Computed values

* NaLiMo2O2Br2F8 [P-1], scheme: MBD-FI, parts: layers: HSE06+TS (remark: unreliable with an alkali metal) exfoliation energy in HSE06+TS 14.8 meV/Å²